Crystal, System, Theory, Remark, "Reaction energy of filling the O vacancy (negative if favourable) (from ½N2, charge 0 when empty and -1 when filled, Fermi level at the conduction band minimum) [eV]"
O-site N dopant in low-density a-InGaZnO4 (4.75 g/cc), site-averaged value, HSE, "a learned potential made the glass; not checked against measurements, and a related check on crystals missed", 0.47